[r2SCAN] trigonal NbVCP (space group P3̄m1): density = 6.27 g/cm³, energy above competing phases = 58 meV/atom, cohesive energy = 6.32 eV/atom, states at Fermi level = 0.38 per eV per atom
[r2SCAN+rVV10] monoclinic Rb₃HgF₅ (space group C2/c): density = 5.34 g/cm³, cohesive energy = 3.34 eV/atom
[r2SCAN] monoclinic Sr₇Hg₃S₁₀ (space group Pm): density = 4.72 g/cm³, energy above competing phases = 59 meV/atom, cohesive energy = 3.91 eV/atom
[r2SCAN] tetragonal bromine pentafluoride (space group I4): density = 3.21 g/cm³, energy above competing phases = 10 meV/atom, cohesive energy = 1.94 eV/atom; vs observed: BrF5 (solid): density 3.09 g/cm³
[r2SCAN+U] triclinic Li₅Fe₃Si₂O₁₀ (space group P1̄): density = 4.19 g/cm³
[r2SCAN] tetragonal LaSmSb (space group P4/nmm): density = 7.08 g/cm³, energy above competing phases = 15 meV/atom, states at Fermi level = 0.72 per eV per atom
[r2SCAN+rVV10] BiIrSe (space group R3): density = 12.63 g/cm³, energy above competing phases = 9 meV/atom, cohesive energy = 4.61 eV/atom; vs observed: BiIrSe (pyrite type, P213): density 12.82 g/cm³ (298 K, ordered, X-ray density)
[r2SCAN] orthorhombic vanadium pentoxide (space group Fdd2): density = 2.25 g/cm³, energy above competing phases = 50 meV/atom, cohesive energy = 5.79 eV/atom; vs observed: V2O5 (Pmmn): density 3.4 g/cm³ (given as relative density); V2O5 (orthorhombic, Pmmn): cohesive energy 3802 kJ/mol (atomization energy at 0 K)